trigonal MoPd3Si5 (#156); AM05; calculated band gap Eg 0.00 eV
monoclinic In3Al2Sb3As2 (#8); DFT-HSE06; calculated band gap Eg 0.81 eV
Hg3Zn2Se5 (Cm), +1% uniaxial strain along [100]; DFT-HSE06; calculated band gap Eg 0.60 eV
SiZrTi2O8 (P422); DFT-HSE06; calculated band gap Eg 2.36 eV
trigonal GaB5P6 (#156), (10-10) biaxial strain, ε = +1.5%; DFT-r2SCAN; calculated band gap Eg 0.00 eV
trigonal Pd2AuAgSn4 (#164), [0001] axis strained uniaxially by +0.5%; DFT-HSE06; calculated band gap Eg 0.00 eV
Zr2TiSe3Te3 (P3m1), at 1.5 GPa; HSE03; calculated band gap Eg 0.00 eV
hexagonal TiPdGe (#189), [0001] axis strained uniaxially by +2.4%; HSE12s; calculated band gap Eg 0.00 eV
TaSi3C4 (Amm2), at 3 GPa; DFT-HSE06; calculated band gap Eg 0.00 eV
monoclinic Ti2CoSb (#11); DFT-HSE06; calculated band gap Eg 0.00 eV
orthorhombic Fe2TlO3 (#63); DFT-PBEsol; calculated band gap Eg 0.00 eV
rhombohedral Sc3VFe4 (#166); DFT-r2SCAN (remark: doubtful); calculated band gap Eg 0.00 eV